Calculated properties

A surface Ru atom (bonded to 9 Ru, and to 2 C and Pt of the adsorbate; 0.2 Å above the adsorbate-free surface's top heavy atom) beside intact adsorbed Pt(MeCp)Me3 on bare Ru(0001) slab (coverage = 0.99/nm2) was studied in r2SCAN+rVV10 (remark: partly dissociated, with a bond stretched by over 18%; at best metastable, as a reacted form is lower), where its shortest bond length Ru-Ru equals 2.69 Å, its longest bond length Ru-Ru equals 2.76 Å, its shortest bond length Ru-C (to the adsorbate) equals 2.18 Å, its longest bond length Ru-C (to the adsorbate) equals 2.20 Å and its bond length Ru-Pt (to the adsorbate) equals 2.90 Å.